We ran DFT-PBE on Ti3Co7B2 (No. 166) and found that its bulk elastic modulus is 218 GPa.